compound; symmetry; case; functional; result
SrAl4O7; C2/c; O 1s core level, reference: IrO2, in space group 136; r²SCAN; "binding energy with respect to the top of the valence band 529.18 eV; XPS chemical shift -0.82 eV; initial-state contribution to the core-level shift -3.66 eV; core-hole screening contribution to the binding energy shift 2.84 eV"
pentavanadium octasulfide (V₅S₈); C2/m; inner-shell 2p electrons of S atoms, reference: 2H-TaS2, in space group 194; r²SCAN; "binding energy with respect to the top of the valence band 161.19 eV; XPS chemical shift 0.38 eV; initial-state contribution to the core-level shift 0.35 eV; core-hole screening contribution to the binding energy shift 0.03 eV"
orthorhombic silicon diselenide; -; inner-shell 2p3/2 electrons of Si atoms; HSE; binding energy with respect to the top of the valence band 100.28 eV
Mg₅O₆Zn; C2/m; inner-shell 1s electrons of O atoms, reference: IrO2, in space group 136; r²SCAN; "binding energy with respect to the top of the valence band 528.56 eV; XPS chemical shift -1.44 eV; initial-state contribution to the core-level shift -3.71 eV; core-hole screening contribution to the binding energy shift 2.28 eV"
Cu₂MgS₄Si; Pmn2₁; inner-shell 2p electrons of S atoms, reference: 2H-TaS2, in space group 194; r²SCAN; "binding energy with respect to the top of the valence band 162.30 eV; XPS chemical shift 1.49 eV; initial-state contribution to the core-level shift 0.63 eV; core-hole screening contribution to the binding energy shift 0.86 eV"
α-tellurium dioxide; P4₁2₁2; inner-shell 1s electrons of O atoms; HSE; binding energy with respect to the top of the valence band 527.49 eV
ZrMo2O8; C2/m; O 1s core level; HSE; binding energy with respect to the top of the valence band 526.56 eV
Cu2CdSiS4; Pmn21; Si 2p core level, reference: silicon, in space group 227; r²SCAN; "binding energy with respect to the top of the valence band 101.09 eV; XPS chemical shift 2.30 eV; initial-state contribution to the core-level shift 1.92 eV; core-hole screening contribution to the binding energy shift 0.39 eV"
gallium vanadate (GaVO₄); Cmcm; inner-shell 2p3/2 electrons of Ga atoms; HSE; binding energy with respect to the top of the valence band 1111.82 eV
Ge₂SSe; P2₁/m; inner-shell 2p3/2 electrons of S atoms; HSE; binding energy with respect to the top of the valence band 161.10 eV
Ba₂O₆TiZr; Fm-3m; inner-shell 2p3/2 electrons of Ti atoms; HSE; binding energy with respect to the top of the valence band 455.55 eV
Mg₂O₃V; P-3m1; inner-shell 2p3/2 electrons of Mg atoms; r2SCAN+U; binding energy with respect to the top of the valence band 51.99 eV